| compound | space group | case | functional | remark | specific surface energy [J/m2] |
|---|---|---|---|---|---|
| zinc blende AlP(110) | - | slab thickness = 7.7 Å | MACE-MPA-0 (machine-learned potential) | - | 0.83 |
| AlCTaTi(11-20) | P6_3mc | slab thickness = 7.7 Å | DFT-r2SCAN | - | 2.86 |
| PtNiSi2 | Pmc21 | (010) surface, 11.7 Å film | DFT-PBEsol | doubtful: it includes the strain energy of another functional's geometry | 2.45 |
| eta2-AlCu(100) | - | slab thickness = 6.0 Å | DFT-PBE | - | 1.36 |
| Al3PSb2(100) | Imm2 | slab thickness = 4.2 Å | PET-OMAD-S+D3(BJ) (machine-learned potential) | - | 0.83 |
| hexagonal La2O3 | P-3m1 | (0001) surface, 6.2 Å film | r²SCAN+D3(BJ)-ATM | - | 0.93 |
| HfO4Zr(010) | Cmmm | slab thickness = 13.8 Å | DFT-PBEsol | - | 1.06 |
| NaSc2AgO4 | C2/m | (010) surface, 8.0 Å film | DFT (LDA) | doubtful: it includes the strain energy of another functional's geometry | 1.44 |
| CoNiSi4(101) | P4/mmm | slab thickness = 6.2 Å | WC | doubtful: it includes the strain energy of another functional's geometry | 1.54 |
| Sc3Ga2N5 | C2/m | (100) surface, 9.0 Å film | DFT-r2SCAN | doubtful: it includes the strain energy of another functional's geometry | 2.84 |
| HfO4Ti(001) | P2/c | slab thickness = 10.1 Å | DFT-r2SCAN | doubtful: it includes the strain energy of another functional's geometry | 1.29 |
| Be4CdS3Se2(11-20) | R3m | slab thickness = 5.4 Å | DFT-PBEsol | - | 0.48 |
| W2Ni3Si | P63/mmc | (10-10) surface, 8.2 Å film | DFT-PBE | - | 2.84 |
| CoNiGeSi | Pmn21 | (010) surface, 10.5 Å film | optB86b-vdW | doubtful: it includes the strain energy of another functional's geometry | 2.33 |
| BiGaNiZn(11-20) | P3m1 | slab thickness = 4.1 Å | RPBE | doubtful: it includes the strain energy of another functional's geometry | 0.60 |
| AlO4P(001) | P2_1 | slab thickness = 4.5 Å | DFT-PBE | - | 0.43 |
| AlSb(110) | - | slab thickness = 15.2 Å | LAK | doubtful: it includes the strain energy of another functional's geometry | 0.68 |
| GeTeZr(100) | P4/nmm | slab thickness = 7.8 Å | SevenNet-0 (machine-learned potential) | - | 1.00 |
| ThCr2Si2-type As2BaCo2(101) | - | slab thickness = 3.8 Å | CHGNet 0.3.0 (machine-learned potential) | - | 0.72 |
| Ta5VC6 | C2/m | (100) surface, 13.2 Å film | DFT-PBEsol | doubtful: it includes the strain energy of another functional's geometry | 1.52 |
| Mg2Pb | P-3m1 | (10-10) surface, 14.7 Å film | DFT-r2SCAN | - | 0.53 |
| rock-salt ScSb | Fm-3m | (001) surface, 11.8 Å film | DFT-PBEsol | doubtful: it includes the strain energy of another functional's geometry | 0.70 |
| C3Ta2V(001) | Immm | slab thickness = 4.6 Å | DFT-PBE | doubtful: it includes the strain energy of another functional's geometry | 3.65 |
| Al4As5Ga(100) | I-4 | slab thickness = 13.5 Å | PET-MAD-S 1.6+D3(BJ) (machine-learned potential) | - | 1.59 |